Simulation summary

- aqueous [Ni(H2O2)(O2)(H2O)4]⁺, octahedral, quartet, ligand bound by 1 O and 1 OH, protonated at O and coordinated O; ligand, in any protonation state: peroxide: B3LYP-D4/C-PCM with no outer waters (remark: a ligand is largely a radical, so the oxidation state is only formal) highest harmonic wavenumber 3822 cm-1
- Zn(CH₂N₅)₂(OH)(H₂O)⁻ (aq), distorted tetrahedral, singlet, ligand bound by 2 ring N; ligand, in any protonation state: 5-aminotetrazolate: B3LYP-D4/C-PCM with no outer waters highest harmonic wavenumber 3821 cm-1
- [Co(CH₂N₅)(CH₃N₅)(OH)(H₂O)₃]⁺ dissolved in water, octahedral, singlet, ligand bound by 2 ring N, protonated at ring N; ligand, in any protonation state: 5-aminotetrazolate: B3LYP-D4/C-PCM with no outer waters highest harmonic wavenumber 3791 cm-1
- [PdI(H₂O)₃]⁺ dissolved in water, four-coordinate square planar, total spin 0: B3LYP-D4/C-PCM with no outer waters highest harmonic wavenumber 3790 cm-1
- Bi(C₆H₄O₂)₂⁻ (aq), distorted seesaw, singlet, ligand bound by 4 phenolic O; ligand, in any protonation state: catecholate: B3LYP-D4/C-PCM with no outer waters highest harmonic wavenumber 3190 cm-1
- CuI₂(H₂O)⁻ (aq), distorted trigonal planar, singlet: B3LYP-D4/C-PCM with no outer waters highest harmonic wavenumber 3835 cm-1
- [Co(C₅H₇O₂)(H₂O)₄]²⁺(aq), octahedral, singlet, ligand bound by 2 carbonyl O; ligand, in any protonation state: acetylacetonate: B3LYP-D4/C-PCM with no outer waters highest harmonic wavenumber 3774 cm-1
- [Ge(H₂PO₄)(OH)(H₂O)] in aqueous solution, trigonal pyramidal, singlet, ligand bound by 1 phosphoryl O, protonated at phosphoryl O ×2; ligand, in any protonation state: phosphate: B3LYP-D4/C-PCM with no outer waters highest harmonic wavenumber 3794 cm-1